{"formula": "CmZrO4", "sg": "No. 166", "xc": "r2SCAN", "Cm 6d electron count per atom (filled states)": 1.3, "ε_6d − E_VBM (Cm, occupied states) [eV]": -3.64, "Cm 5f electron count per atom (filled states)": 6.8, "ε_5f − E_VBM (Cm, occupied states) [eV]": -1.77, "Zr 4d PDOS per atom integrated over occupied states": 1.7, "zirconium 4d band centre (filled states only, valence band top at zero) [eV]": -3.52}
{"formula": "ScTaO4 (scandium tantalate)", "sg": "No. 15", "xc": "HSE06", "calculated smallest direct band-gap energy Eg,dir [eV]": 5.57, "calculated Eg^SOC [eV]": 5.43, "calculated lowest direct energy gap with spin–orbit effects [eV]": 5.57}
{"formula": "Mo6 Ti2 V1", "sg": "No. 12", "xc": "r2SCAN", "avg. Bader charge (Ti) [e]": 1.12, "avg. Bader charge (V) [e]": 0.54, "avg. Bader charge (Mo) [e]": -0.46}
{"formula": "Ca2Rh3P3", "sg": "Pmmn", "xc": "r2SCAN", "C44 [GPa]": 75.8, "C55 [GPa]": 59.5, "C66 [GPa]": 89.4}
{"formula": "Rh4Ga3Si", "sg": "I4/mmm", "xc": "r2SCAN", "450 nm reflectance [%]": 46, "550 nm reflectance [%]": 47, "633 nm reflectance [%]": 49, "650 nm reflectance [%]": 50}
{"formula": "Ag1 In2 Sr1", "sg": "No. 166", "xc": "r2SCAN", "small-sphere absorption in water over the 400–700 nm range [μm²/μm³]": 19, "small-sphere absorption in water over the 700–1350 nm range [μm²/μm³]": 7.6}
{"formula": "Mn2 Pt1 Rh1", "sg": "No. 123", "xc": "r2SCAN", "DOS at EF with SOC [per eV per atom]": 0.84, "binding energy per atom relative to free atoms (SOC included) [eV/atom]": 4.81}
{"formula": "Cu3 Po4 Ta1", "sg": "No. 215", "xc": "HSE06", "calculated smallest direct band-gap energy Eg,dir [eV]": 1.98, "calculated Eg^SOC [eV]": 1.02, "calculated lowest direct energy gap with spin–orbit effects [eV]": 1.71}
{"formula": "C14H14CuN8O12", "sg": "P-1", "xc": "r2SCAN+rVV10", "Vzz(Cu) [×10²¹ V/m²]": -12.8, "asymmetry parameter η of the Cu EFG tensor": 0.10, "Cu quadrupolar coupling magnitude [MHz]": 68.0, "highest-frequency Cu NQR line [MHz]": 34.0}
{"formula": "ScTe", "sg": "Fm-3m", "xc": "r2SCAN+rVV10", "Sc 3d PDOS per atom integrated over occupied states": 2.0, "band center ε_3d − EF of occupied Sc states [eV]": -2.81, "Te 5s PDOS per atom integrated over occupied states": 1.7, "band center ε_5s − EF of occupied Te states [eV]": -12.99, "Te 5p PDOS per atom integrated over occupied states": 4.7, "band center ε_5p − EF of occupied Te states [eV]": -4.68}
{"formula": "Te1 Ti2", "sg": "No. 12", "xc": "r2SCAN", "C46 [GPa]": -2.2}
{"formula": "Br2 Co1 O1", "sg": "No. 71", "xc": "HSE06", "calculated Eg [eV]": 0.00}
{"formula": "Co2 Ni1 V1", "sg": "No. 123", "xc": "r2SCAN", "asymmetry parameter η of the Ni EFG tensor": 0.00, "Ni quadrupolar coupling magnitude [MHz]": 6.16, "highest-frequency Ni NQR line [MHz]": 3.08}
{"formula": "Ti2TaCo3", "sg": "P4/mmm", "xc": "r2SCAN", "calculated Eg [eV]": 0.00}
{"formula": "Y3Ir2", "sg": "R-3", "xc": "r2SCAN", "unscreened Drude plasma energy [eV]": 2.08, "lowest principal unscreened plasma frequency [eV]": 1.79, "ħω of the lowest plasmon [eV]": 12.14, "opaque-surface solar absorptance α_sol [%]": 44, "daylight transmittance of a 10 nm film [%]": 20, "spectral width of the hyperbolic regime [eV]": 0.00}
{"formula": "LiGdAuAl", "sg": "F-43m", "xc": "r2SCAN", "net magnetization [Bohr magnetons per atom]": 0.00}
{"formula": "Fr1 Na1 Te1", "sg": "No. 129", "xc": "r2SCAN+rVV10", "calculated Eg [eV]": 2.19}
{"formula": "Cs2 Hg1 Se4 Tl2", "sg": "No. 2", "xc": "r2SCAN+rVV10", "nearest-neighbour Se–Se distance [Å]": 2.40, "minimum mercury–selenium bond distance d_min [Å]": 2.44, "minimum thallium–selenium bond distance d_min [Å]": 2.93, "minimum cesium–selenium bond distance d_min [Å]": 3.54}
{"formula": "Mg1 Mn3 O8 Ti1", "sg": "No. 8", "xc": "r2SCAN+U", "avg. Bader charge (Mg) [e]": 1.76, "avg. Bader charge (Mn) [e]": 1.87, "avg. Bader charge (Ti) [e]": 2.36, "avg. Bader charge (O) [e]": -1.22}
{"formula": "Co1 Te4 V1", "sg": "No. 10", "xc": "r2SCAN+rVV10", "cell volume per atom [Å3/atom]": 24.4}
{"formula": "TlNiOs2O8", "sg": "P-3", "xc": "r2SCAN+U", "net magnetization [T]": 0.063, "spin polarization ratio at the Fermi level [%]": 100}
{"formula": "Cl8 K1 Pb2 Sb1", "sg": "No. 10", "xc": "r2SCAN shifted to the HSE06 gap + SOC", "threshold energy for direct absorption of 1 per micrometer [eV]": 3.02, "calculated optical absorption onset relative to Eg [eV]": 0.42, "threshold energy for direct absorption of 10 per micrometer [eV]": 3.18, "coefficient of direct absorption for 589 nm light [per μm]": 0.00, "ideal solar conversion efficiency of a 0.5 micron thick PV cell without phonon-assisted absorption [%]": 3.6}
{"formula": "Hf1 Mg1 S4 Sc1", "sg": "No. 74", "xc": "r2SCAN", "remark": "metallic, and in good metals electrons carry most of the heat", "Pugh's ductility index (B/G)": 3.01, "longitudinal sound velocity [km s⁻¹]": 5.32, "shear wave velocity [km s⁻¹]": 2.55, "Debye sound velocity vD [km s⁻¹]": 2.87, "Debye temp. [K]": 308, "minimal lattice thermal conductivity (k_min) [W m-1 K-1]": 0.75}
{"formula": "Mn2IrBr8", "sg": "C2/m", "xc": "r2SCAN+U+rVV10", "formation energy [eV/atom]": -0.81}
{"formula": "Ge1 Ni1 Pd1", "sg": "No. 189", "xc": "r2SCAN", "mean Bader atomic volume of nickel [Å3]": 11.4, "mean Bader atomic volume of palladium [Å3]": 15.9, "mean Bader atomic volume of germanium [Å3]": 12.9}
{"formula": "Au1 K1 S1", "sg": "No. 63", "xc": "r2SCAN+rVV10 shifted to the HSE06 gap", "long-wavelength refractive index": 2.21, "ε∞": 4.88, "RI at 589 nm": 2.33, "birefringence Δn at long wavelengths": 0.400, "optical birefringence at 589 nm": 0.473, "Abbe no.": 14}
{"formula": "Al2 Rh4 Sc1 Ti1", "sg": "No. 123", "xc": "r2SCAN", "mean Bader atomic volume of scandium [Å3]": 9.2, "mean Bader atomic volume of titanium [Å3]": 8.9, "mean Bader atomic volume of rhodium [Å3]": 20.8, "mean Bader atomic volume of aluminum [Å3]": 6.8}
{"formula": "Li2CrZr2S6", "sg": "C2/m", "xc": "r2SCAN", "free-carrier plasma frequency [eV]": 2.14, "square root of the mean-square Fermi velocity [×10⁵ m/s]": 3.67, "product of electrical resistivity ρ and carrier mean free path λ [×10⁻¹⁶ Ω m²]": 41.4, "minimum plasma frequency [eV]": 0.28, "maximum plasma energy ħω_p [eV]": 2.65, "resistivity–mean free path product along the best axis [×10⁻¹⁶ Ω m²]": 27.4}
{"formula": "Mg2Pd4GaSn", "sg": "R-3m", "xc": "r2SCAN", "Ga quadrupolar coupling magnitude [MHz]": 2.95, "highest-frequency Ga NQR line [MHz]": 1.47, "Vzz(Sn) [×10²¹ V/m²]": -0.79, "asymmetry parameter η of the Sn EFG tensor": 0.00}
{"formula": "F4 K2 Sn1", "sg": "No. 43", "xc": "HSE06", "calculated smallest direct band-gap energy Eg,dir [eV]": 4.89, "calculated Eg^SOC [eV]": 4.40, "calculated lowest direct energy gap with spin–orbit effects [eV]": 4.86}
{"formula": "Cd1 F7 Tl1 Zr1", "sg": "No. 63", "xc": "r2SCAN", "mean Bader atomic volume of thallium [Å3]": 31.0, "mean Bader atomic volume of cadmium [Å3]": 13.6, "mean Bader atomic volume of zirconium [Å3]": 9.5, "mean Bader atomic volume of fluorine [Å3]": 15.0}
{"formula": "Ge4 Rh2 Y3", "sg": "No. 12", "xc": "r2SCAN", "Y 4d PDOS per atom integrated over occupied states": 2.1, "band center ε_4d − EF of occupied Y states [eV]": -2.65, "Rh 4d PDOS per atom integrated over occupied states": 8.4, "band center ε_4d − EF of occupied Rh states [eV]": -2.98, "Ge 4s PDOS per atom integrated over occupied states": 1.4, "band center ε_4s − EF of occupied Ge states [eV]": -9.06}